First-principles data

LaCl3 surface with (10-10) orientation, reaction La* + 3 Cl* + DME(g) → La vacancy + LaCl3(DME)(g) (DME = 1,2-dimethoxyethane) at a top La atom (originally bonded to 8 Cl), 1.96 nm^2 surface supercell
functional: RPBE//r²SCAN+rVV10
remark: not checked against measurements
overall reaction energy, normalized per atom removed: 1.08 eV

F-terminated m-ZrO2(-111) (18.0 F nm⁻²), reaction Zr* + 4 F* + 4 Si(CH3)3(OCH3)(g) → Zr vacancy + Zr(OCH3)4(g) + 4 SiF(CH3)3(g) at a top Zr atom (originally bonded to 6 F; already out on the surface, 6.4 Å from its lattice site), for a reconstructed variant of the surface, lateral cell area 1.33 nm²
functional: rev-vdW-DF2//r²SCAN+rVV10
remark: r2SCAN+rVV10 missed its lab check on which materials etch; the surface has many rebuilt forms, and lower ones may exist; the surface is metastable, as it has a lower form
overall reaction energy, normalized per atom removed: 1.81 eV

HfF4 surface with (-111) orientation, reaction Hf* + 4 F* + 4 H2(g) → Hf vacancy + HfH4(g) + 4 HF(g) at a top Hf atom (originally bonded to 6 F), 1.78 nm^2 surface supercell
functional: rev-vdW-DF2//r²SCAN+rVV10
remark: r2SCAN+rVV10 missed its lab check on which materials etch
overall reaction energy, normalized per atom removed: 11.76 eV

SrF2 surface with (111) orientation, reaction Sr* + 2 F* + 2 HCOOH(g) → Sr vacancy + Sr(HCOO)2(g) + 2 HF(g) at a top Sr atom (originally bonded to 7 F), 1.29 nm^2 surface supercell
functional: ωB97M-V//r²SCAN+rVV10
remark: r2SCAN+rVV10 missed its lab check on which materials etch
overall reaction energy, normalized per atom removed: 6.00 eV

GaF3(01-12) slab at its fivefold-coordinated site, reaction Ga* + 3 F* + 2 SiBr4(g) → Ga vacancy + GaFBr2(g) + 2 SiFBr3(g) at a top Ga atom (originally bonded to 5 F), 2.01 nm^2 surface supercell
functional: rev-vdW-DF2//r²SCAN+rVV10
remark: r2SCAN+rVV10 missed its lab check on which materials etch
overall reaction energy, normalized per atom removed: 1.71 eV

ZnF2(110) surface with one added formula unit of ZnF2, reaction Zn* + 2 F* + 2 HBr(g) → ZnBr2(g) + 2 HF(g) at the added Zn atom (originally bonded to 5 F), 1.65 nm^2 surface supercell
functional: RPBE//r²SCAN+rVV10
remark: r2SCAN+rVV10 missed its lab check on which materials etch
overall reaction energy, normalized per atom removed: -0.83 eV

AlF3 in its bulk form (space group R-3c), etch reaction AlF3(s) + 2 Hacnac(g) → AlF(acnac)2(g) + 2 HF(g) (acnac = 4-iminopent-2-en-2-olate)
functional: rev-vdW-DF2//r²SCAN+rVV10
remark: only r2SCAN+rVV10 has a lab check's verdict
overall reaction energy, normalized per atom removed: 2.14 eV

InF3 in its bulk form (space group R-3c), etch reaction InF3(s) + 3 CF3COOH(g) → In(CF3COO)3(g) + 3 HF(g)
functional: r²SCAN+rVV10
overall reaction energy, normalized per atom removed: 2.27 eV

bulk Ni (space group Fm-3m), etch reaction Ni(s) + 2 HCl(g) + CO(g) → NiCl2(CO)(g) + H2(g)
functional: RPBE//r²SCAN+rVV10
remark: not checked against measurements; another spin state is close in energy
overall reaction energy, normalized per atom removed: 0.28 eV

clean SnO2(110) (rutile), reaction Sn* + 4 Htfac(g) → Sn vacancy holding 4 H + Sn(tfac)4(g) (tfac = trifluoroacetylacetonate) at a top Sn atom (originally bonded to 5 O), 1.29 nm^2 surface supercell
functional: r²SCAN+rVV10
remark: this method missed its lab check on which materials etch; sensitive to the slab's thickness
overall reaction energy, normalized per atom removed: -1.77 eV

MgF2 surface with (110) orientation, reaction Mg* + 2 F* + 2 H2O(g) → Mg vacancy + Mg(OH)2(g) + 2 HF(g) at a top Mg atom (originally bonded to 5 F), 1.58 nm^2 surface supercell
functional: RPBE//r²SCAN+rVV10
remark: r2SCAN+rVV10 missed its lab check on which materials etch
overall reaction energy, normalized per atom removed: 5.78 eV

ZrF4 in its bulk form (space group C2/c), etch reaction ZrF4(s) + 2 Htfac(g) → ZrF2(tfac)2(g) + 2 HF(g) (tfac = trifluoroacetylacetonate)
functional: RPBE//r²SCAN+rVV10
remark: only r2SCAN+rVV10 has a lab check's verdict
overall reaction energy, normalized per atom removed: 0.81 eV

SnF4 surface with (001) orientation, reaction Sn* + 4 F* + N2H4(g) → Sn vacancy + SnF4(N2H4)(g) at a top Sn atom (originally bonded to 6 F), 1.65 nm^2 surface supercell
functional: r²SCAN+rVV10
remark: not checked against measurements
overall reaction energy, normalized per atom removed: 3.09 eV

CoO in its bulk form (space group Fm-3m), etch reaction CoO(s) + 2 CF3COOH(g) → Co(CF3COO)2(g) + H2O(g)
functional: RPBE//r²SCAN+rVV10
remark: only r2SCAN+rVV10 has a lab check's verdict
overall reaction energy, normalized per atom removed: 0.23 eV

FeCl2 surface with (10-14) orientation, reaction Fe* + 2 Cl* + 2 CH4(g) → Fe vacancy + Fe(CH3)2(g) + 2 HCl(g) at a top Fe atom (originally bonded to 5 Cl), 1.50 nm^2 surface supercell
functional: RPBE//r²SCAN+rVV10
remark: r2SCAN+rVV10 missed its lab check on which materials etch; includes a rearrangement of the surface; its electronic state is in doubt; the vacancy's form may be peculiar to r2SCAN+rVV10
overall reaction energy, normalized per atom removed: 4.26 eV

ScF3(100) (6-fold coordinated site), reaction Sc* + 3 F* + HI(g) → Sc vacancy + ScF2I(g) + HF(g) at a top Sc atom (originally bonded to 6 F), 1.62 nm^2 surface supercell
functional: ωB97M-V//r²SCAN+rVV10
remark: r2SCAN+rVV10 missed its lab check on which materials etch; includes a rearrangement of the surface; the vacancy's form may be peculiar to r2SCAN+rVV10
overall reaction energy, normalized per atom removed: 4.77 eV